Crystal & Symmetry & Case & Method & Remark & Theoretical band gap [eV] & observed \\
\hline
MgZn5CdS7 & Cm, No. 8 & - & GW (G₀W₀@r2SCAN) & - & 3.36 & - \\
Na2NiO2 & R-3m, No. 166 & - & HISS & doubtful: it relaxed to a cell whose proportions differ from the given one's by over 8% & 0.71 & - \\
KAu2PSe4 & I222, No. 23 & pressure: 1.5 GPa & r2SCAN+D3(BJ) & - & 1.07 & - \\
Sm3CoSn & Pm-3m & - & DFT (PBEsol) & doubtful & 0.00 & - \\
LaNbSe4 & I4_1/a, No. 88 & - & HSE06 hybrid DFT & - & 1.50 & - \\
Sc2NiAl & P4/mmm, No. 123 & - & MS0 & - & 0.00 & - \\
CaMgZn2Bi2N6 & P1 & - & WC & doubtful: the gap is so narrow that the bands may be crossed or inverted & 0.11 & - \\
Ba2LaTaO6 & R-3, No. 148 & - & HSEsol & - & 5.05 & - \\
Sc2Hf3N4 & P-3m1, No. 164 & - & DFT (PBEsol) & - & 0.00 & - \\
W3TaGeSi7 & P4mm & - & vdW-DF3-opt2 & - & 0.00 & - \\
Ba2SrAs2 & P-3m1 & - & mBJ & - & 1.08 & - \\
KBa2BiO & P4/mmm & on the lattice of KBa2SbO & mBJ & - & 0.78 & - \\
K2SrSnS4 & I-42m, No. 121 & biaxial ε_∥ = -1.5%, (001) plane & DFT (PBEsol) & - & 2.29 & - \\
BaAu3Ag2 & P6/mmm, No. 191 & - & TM & - & 0.00 & - \\
rutile IrO2 & - & - & DFT-LDA & - & 0.00 & band gap 0 eV (rutile, metallic, no gap) \\
Ni2AgZn & P4/mmm, No. 123 & - & DFT-LDA & - & 0.00 & - \\
Cu3InAl2 & P4/mmm & - & HSE06 hybrid DFT & - & 0.00 & - \\
ordered Ba0.25Sr0.25Ca0.5S2 & P2, No. 3 & - & HSE06 hybrid DFT & - & 2.73 & - \\
ordered In2.5Ga0.5S4 & I-4, No. 82 & pressure: 2 GPa & DFT (PBEsol) & - & 0.00 & - \\
AlSnTe3 & P-31m, No. 162 & biaxial ε_∥ = +1%, (0001) plane & rVV10 & doubtful: the gap is so narrow that the bands may be crossed or inverted & 0.04 & - \\
Sr2ZnAlIn2 & P1, No. 1 & - & HSE06 hybrid DFT & - & 0.00 & - \\
AgCuIn2 & Amm2 & - & rev-vdW-DF2 & - & 0.00 & - \\
Sn2PbGeSe8 & P2/m, No. 10 & sheared by +3% between the [100] and [010] axes & HSE03 & - & 0.00 & - \\
HfZrTiN2 & R3m, No. 160 & - & HSE06 hybrid DFT & - & 0.00 & - \\